[r2SCAN+rVV10] wurtzite polymorph of Al0.67Sc0.33N with As substituting for 2.08 of every 100 anions, stress-free, one quasi-random Al32Sc16N47As cell, uniform polarization reversal through the layered hexagonal structure (remark: not checked against measurements): polarisation switching barrier = 127.0 meV per formula unit, energy of the switched state referenced to the as-built state, dopants staying on the same sites = 14.3 meV per formula unit, P_sp (half the switching charge along c) = 107.0 μC/cm²
[HSE06 on r2SCAN+rVV10 geometries] wz-GaN:Zn,Hf with 16.7% Zn and 16.7% Hf as percentages of all cation sites, (0001) film at -2% biaxial strain, one quasi-random Ga32Zn8Hf8N48 cell, uniform polarization reversal through the layered hexagonal structure (remark: not checked against measurements): polarisation switching barrier = 475.5 meV per formula unit
[r2SCAN+rVV10] polar Pca2₁ phase of ZrO2 with 3.12 cat.% Be and compensating vacancies on 1.56% of O sites, (111) film at 0% biaxial strain, one quasi-random Zr31BeO63 cell, uniform polarization reversal through the tetragonal structure (remark: not checked against measurements): polarisation switching barrier = 22.8 meV per formula unit, energy of the switched state referenced to the as-built state, dopants staying on the same sites = 4.8 meV per formula unit, P_sp (half the switching charge along c) = 49.3 μC/cm², P_s (⊥ film plane) = 28.8 μC/cm²
[r2SCAN+rVV10] wz-AlN:Mg,Ti with 8.33% Mg and 8.33% Ti as percentages of all cation sites, (0001) film at +2% biaxial strain, one quasi-random Al40Mg4Ti4N48 cell, uniform polarization reversal through the layered hexagonal structure (remark: not checked against measurements): polarisation switching barrier = 182.8 meV per formula unit, energy of the switched state referenced to the as-built state, dopants staying on the same sites = 5.4 meV per formula unit, P_sp (half the switching charge along c) = 118.4 μC/cm²
[HSE06 on r2SCAN+rVV10 geometries] wurtzite AlN with Y on 33.3% of the cation sites, (0001) film at +2% biaxial strain, one quasi-random Al32Y16N48 cell, lowest unconstrained path found for polarization reversal in 48 formula units (remark: not checked against measurements): polarisation switching barrier = 29.5 meV per formula unit
[HSE06 on r2SCAN+rVV10 geometries] polar Pca2₁ phase of HfO2 with 6.25 cat.% Tm and compensating vacancies on 1.56% of O sites, stress-free, one quasi-random Hf30Tm2O63 cell, lowest unconstrained path found for polarization reversal in 32 formula units (remark: not checked against measurements): polarisation switching barrier = 62.1 meV per formula unit
[r2SCAN+rVV10] wurtzite Al0.67Sc0.33N with Hf on 8.33% of the cation sites and C on 8.33% of the anion sites, stress-free, one quasi-random Al28Sc16Hf4C4N44 cell, lowest unconstrained path found for polarization reversal in 48 formula units (remark: not checked against measurements): polarisation switching barrier = 48.1 meV per formula unit
[LDA] polar orthorhombic ZrO2 (space group Pca2_1) with 3.12% of the cations replaced by La and 1.56% of the anions replaced by Cl, stress-free, one quasi-random Zr31LaO63Cl cell, lowest unconstrained path found for polarization reversal in 32 formula units (remark: not checked against measurements; the saddle is unconfirmed): polarisation switching barrier = 47.9 meV per formula unit